First-principles data

At the GGA-PBEsol level, FePd₄Co₄ intermetallic [#12] shows a density of 10.50 g/cm^3, a mean nearest-neighbor separation of 2.512 Å, a lattice parameter along the a axis of 8.210 Å, a unit-cell edge length b of 3.719 Å, a unit-cell edge length c of 7.797 Å and an angle β between the conventional lattice vectors a and c of 107.6 deg.
According to r2SCAN meta-GGA, Ag₂CdGeSeTe₃ [#1] (remark: doubtful: a label or description may not fit the structure that was computed) has a density of 5.837 g/cm^3 and a mean nearest-neighbor separation of 2.586 Å.
According to r2SCAN meta-GGA, Hf₂In₂C (hafnium indium carbide) [#166] has a density of 10.23 g/cm^3, a mean nearest-neighbor separation of 2.481 Å, a lattice parameter along the a axis of 3.330 Å, a unit-cell edge length c of 30.35 Å and a mean Hf-site bond distance (CN = 3) of 2.270 Å.
According to GGA-PBEsol, CsFe₂Bi₂ intermetallic [#139] has a density of 8.720 g/cm^3, a mean nearest-neighbor separation of 2.807 Å, a lattice parameter along the a axis of 3.568 Å, a unit-cell edge length c of 19.82 Å and a mean Bi-site bond distance (CN = 4) of 2.709 Å.
According to r2SCAN meta-GGA, SnGe3Pb10 [R3m] has a density of 7.715 g/cm^3, a mean nearest-neighbor separation of 2.834 Å, a lattice parameter along the a axis of 4.668 Å, a unit-cell edge length c of 82.40 Å and a mean Pb-site bond distance (CN = 4) of 2.927 Å.
According to r2SCAN meta-GGA, Si2GeC3 [Cm] (Cm order with 33% unlike pairs) has a density of 4.206 g/cm^3, a mean nearest-neighbor separation of 1.896 Å, a lattice parameter along the a axis of 31.20 Å, a unit-cell edge length b of 3.128 Å, a unit-cell edge length c of 5.415 Å and an angle β between the conventional lattice vectors a and c of 99.98 deg.
At the r2SCAN meta-GGA level, MgMo₅S₈ (magnesium molybdenum sulfide) [#216] shows a density of 4.873 g/cm^3, a mean nearest-neighbor separation of 2.324 Å, a lattice parameter along the a axis of 10.12 Å and a mean S-site bond distance (CN = 4) of 2.444 Å.
At the GGA-PBEsol level, WTa₃Co₇Cu intermetallic [#156] shows a density of 13.68 g/cm^3, a mean nearest-neighbor separation of 2.458 Å, a lattice parameter along the a axis of 4.714 Å, a unit-cell edge length c of 7.585 Å and a mean W-site bond distance (CN = 16) of 2.782 Å.